## Ge(111) with one H bonded to every outermost Ge atom, etch step I2(g) → I (on its neighbour I) + I (on the site's own Ge), with the surface's Ge-I parted (the first reaction of I2 near the Ge-Ge back bond of (*Ge)GeI3; once the site has reacted with 2 HI), lateral cell area of 1.25 nm²
transition-state theory on HSE06-D3(BJ)//r²SCAN+rVV10 with a ωB97M-V cluster correction results
remark: r2SCAN+rVV10 missed its lab check on barriers; another bond may react more easily
lg(r/s⁻¹) per free surface site at 25 °C, starting from the gas at a pressure of 1 Torr: -8.2
lg(r/s⁻¹) per free surface site at 250 °C, starting from the gas at a pressure of 1 Torr: -3.6
lg(r/s⁻¹) per free surface site at 600 °C, starting from the gas at a pressure of 1 Torr: -0.9
log10(k/s⁻¹) from the adsorbed state at 25 °C: -7.5
log10(k/s⁻¹) from the adsorbed state at 250 °C: 1.3
log10(k/s⁻¹) from the adsorbed state at 600 °C: 6.0

## β-Si3N4(0001) with 6.0 OH and 6.0 NH per nm², etch step (*N)SiF3 + HF(g) → *NH + SiF4(g) (HF breaking the last Si-N back bond, with a neighbouring group of the surface as the proton's relay; once the site has reacted with 2 HF), 1.50 nm² cell
transition-state theory on r²SCAN+rVV10 results
remark: this method missed its lab check on barriers; a lower path may exist; the surface is metastable, as it has a lower form
log10 of the rate of passage through the TS in s⁻¹ per free site from the gas-phase reactant at 1 Torr and 250 °C: -10.9
log10 of the rate of passage through the TS in s⁻¹ per free site from the gas-phase reactant at 1 Torr and 600 °C: -5.7
log10(k/s⁻¹) for barrier crossing from the adsorbed state at 25 °C: -21.2
log10(k/s⁻¹) for barrier crossing from the adsorbed state at 250 °C: -6.9
log10(k/s⁻¹) for barrier crossing from the adsorbed state at 600 °C: 0.6

## (101) face of α-cristobalite (SiO2) bearing 4.9 single silanols (≡Si–OH) per square nanometre, reaction O-P(NMe2)2* + H2O → O-P(NMe2)(OH)* + HNMe2 (co-reactant's ligand exchange; following O-H* + P(NMe2)3 → O-P(NMe2)2* + HNMe2; the grafted P is bonded to one O of the surface), periodic cell with a 1.63 nm² cross section
transition-state theory on HSE06-D3(BJ)//r²SCAN+rVV10 with a CCSD(T) cluster correction results
remark: r2SCAN+rVV10 missed its lab check on barriers; a higher saddle may lie on the way; a lower path may exist
lg(r/s⁻¹) per vacant site for reaction from the gas phase at 100 °C and 1 Torr: -13.4
lg(r/s⁻¹) per vacant site for reaction from the gas phase at 200 °C and 1 Torr: -9.9
lg(r/s⁻¹) per vacant site for reaction from the gas phase at 300 °C and 1 Torr: -7.6
lg(r/s⁻¹) per vacant site for reaction from the gas phase at 400 °C and 1 Torr: -6.0
log10(k/s⁻¹) from the adsorbed state at 100 °C: -12.0
log10(k/s⁻¹) from the adsorbed state at 200 °C: -6.6

## Cl-terminated Si0.5Ge0.5(100)-(2×1) with one Cl per dimer atom, etch step (*Ge)2SiCl2 + Cl2(g) → (*Ge)SiCl3 + *GeCl (Cl2 breaking the Si-Ge back bond; once the site has reacted with 1 Cl2), at the Si atom initially bonded to two Cl (2.03, 2.09 Å) and two Ge (2.37, 2.43 Å), 2.43 Å bond cleaved, 1.22 nm² surface cell
transition-state theory on RPBE//r²SCAN+rVV10 results
remark: r2SCAN+rVV10 missed its lab check on barriers; a lower path may exist; includes the strain of a crowded layer; one random arrangement of the alloy
log10 of the rate of passage through the TS in s⁻¹ per free site from the gas-phase reactant at 1 Torr and 25 °C: -17.7
log10 of the rate of passage through the TS in s⁻¹ per free site from the gas-phase reactant at 1 Torr and 250 °C: -9.1
log10 of the rate of passage through the TS in s⁻¹ per free site from the gas-phase reactant at 1 Torr and 600 °C: -4.4

## Si(100)(2×1) with two H atoms per dimer (one on each Si), etch step (*Si)2(*SiH)Si• + BCl3(g) → (*Si)2(*SiH)SiCl + BCl2(g) (the dangling bond taking Cl from BCl3), periodic slab with a lateral area of 1.18 nm²
transition-state theory on r²SCAN+rVV10 results
remark: this method missed its lab check on barriers; semilocal DFT tends to lower or remove radicals' barriers; the products lie above the transition state
log10 of the rate of passage through the TS in s⁻¹ per free site from the gas-phase reactant at 1 Torr and 25 °C: -8.5
log10 of the rate of passage through the TS in s⁻¹ per free site from the gas-phase reactant at 1 Torr and 250 °C: -3.8
log10 of the rate of passage through the TS in s⁻¹ per free site from the gas-phase reactant at 1 Torr and 600 °C: -1.1
log10(k/s⁻¹) for barrier crossing from the adsorbed state at 25 °C: -5.6
log10(k/s⁻¹) for barrier crossing from the adsorbed state at 250 °C: 2.5
log10(k/s⁻¹) for barrier crossing from the adsorbed state at 600 °C: 6.8